Simulation summary

crystal, symmetry, case, method, highest single-atom vibrational wavenumber with all other atoms frozen [cm⁻¹], "ν̃_E (intermediate-stiffness axis, all other atoms fixed) [cm⁻¹]", Einstein wavenumber along the softest principal axis (all other atoms fixed) [cm⁻¹]
wurtzite AlN, P63mc, "Y on Al's site next to interstitial N, charge 0, Cs symmetry, atom: the defect's N, with 1 N, 2 Al and 1 Y as neighbours", DFT (r2SCAN), 1027, 579, 409